Simulation summary

Q: What does DFT (r2SCAN) give for Er₂Ni₂Al (Immm)?
A: The bulk modulus B0 is 102 GPa.

Q: What does r2SCAN+rVV10 give for Sr₃Ga₂N₄ (Pnna)?
A: The calculated electronic band gap is 2.14 eV.